Calculated properties

Crystal, System, Method, "Signed height from the midplane of the layer, positive above [Å]", QTAIM charge of W [e], "Hirshfeld atomic spin moment, W [Bohr magnetons]", Total magnetisation [Bohr magnetons], Shortest W–In distance d_min [Å], Shortest W–Se distance d_min [Å]
one W atom on free-standing monolayer InSe with one Se vacancy in the upper face, at its deepest site, r²SCAN+rVV10, 0.02, 0.06, 1.46, 2, 2.68, 2.83